{"compound": "HfO2:Zr (2 nm, uncomplexed Zr) on SiO2 (1.25 nm)", "method": "VASP (PBEsol, Makov-Payne)", "binding energy [eV]": 0.000, "log10 of the threshold drift in mV": -0.784, "log10 of the gate leakage in A/cm²": -2.70, "log10 of the telegraph noise in µV": 1.88}